Calculated properties

| Crystal | Case | Theory | Remark | Result |
|---|---|---|---|---|
| the gas-phase oxygen transfer MoO2Br2 + CO → MoOBr2 + CO2 | - | ωB97X-D3(BJ) | - | Hirshfeld stockholder charge on the first product's molybdenum atom 0.67 e; newly formed C–O bond distance in product 2 1.16 Å; C–O Mayer bond order in the second product (new bond) 2.11; partial atomic charge of carbon in the second product (Hirshfeld method) 0.35 e |
| amorphous 1:1:2 indium-gallium-zinc oxide | In atom (neighbours O at 2.11, 2.15, 2.17, 2.20, 2.32 and 2.32 Å; nearest metal Zn at 3.11 Å), quenched structure 4, no defects | HSE06 ΔSCF on r2SCAN geometries | not checked against measurements; a learned potential made the glass | In 3d core-level binding energy shift relative to the In average in the defect-free film -0.02 eV |
| amorphous InGaZnO4 of low density (4.75 g/cm³) | Ga atom (bonded to 4 O; 3.47 Å from the defect) at interstitial H (charge -1; as a hydroxyl; nearest metals Zn at 2.5 Å, In at 2.8 Å, Ga at 2.9 Å, In at 2.9 Å and Ga at 3.5 Å) | HSE06 on r2SCAN geometries | such values missed their lab check; a learned potential made the glass; it may ionize in a larger cell; metals trap two of the electrons, and in HSE06 such forms are almost never as stable as charge +1; includes a lasting rearrangement of the glass | ⁷¹Ga quadrupole coupling constant (C_Q) -9.1 MHz |
| SiGe (F-43m) with a substitutional thallium concentration of 1.5×10²¹ cm⁻³ (6.25% of the germanium sublattice) | periodically doped ordered alloy, neutral impurities, r2SCAN cell parameters from before doping, excluding SOC | DFT-r2SCAN | not checked against measurements | depth of E$_F$ below the valence-band edge for rigid undoped-host bands with the same hole count 0.451 eV; Fermi-level DOS of the undoped crystal in the rigid-band approximation (RBA) at the same hole density p 5.5e+21 per eV per cm³ |
| near-interfacial V_O defect containing 2 added H atoms, a-SiO$_2$ on a-InGaZnO$_4$ | 0.3 Å into the a-SiO$_2$ from interface 1 | HISS | one site in one model; a nearby site is lower; a lower state of another sort isn't counted; the passivant doesn't stay bonded at the defect; its depth differs with its charge; not checked against measurements | energy required to remove 2 H as free atoms, with E$_F$ at the VBM of amorphous InGaZnO$_4$ 10.59 eV; −ΔE for the capture of 2 free H atoms, E$_F$ at midgap of a-InGaZnO$_4$ 7.04 eV |
| amorphous 10:1:1 indium-gallium-zinc oxide | O atom (bonded to 3 In; to 3 In and 1 Zn without the defect; 1.62 Å from the defect) at an O vacancy (charge +2; the missing O was bonded to 3 In; nearest metals In at 2.3 Å, In at 2.3 Å, In at 2.5 Å, In at 3.1 Å and In at 3.2 Å) | HSE06 on r2SCAN geometries | such values missed their lab check; a learned potential made the glass; the sign means little, as η is near 1 | ¹⁷O C_Q 4.24 MHz |
| TaCl$_5$ on clean Ir(111) | molecular adsorbate, areal density 0.98 nm⁻² | vdW-DF2 | the same calculation in r2SCAN+rVV10 missed its lab check | E$_{ads}$ (negative for stable adsorption) -0.99 eV |
| amorphous In-Ga oxide (In:Ga = 3:1) | O atom (bonded to 3 In and 1 Ga; 2.60 Å from the defect) at interstitial H (charge +1; as a hydroxyl; nearest metals Ga at 2.4 Å, In at 2.5 Å, Ga at 2.5 Å, In at 2.6 Å and In at 3.3 Å) | LAK on r2SCAN geometries | such values missed their lab check; a learned potential made the glass | ¹⁷O C_Q 2.15 MHz |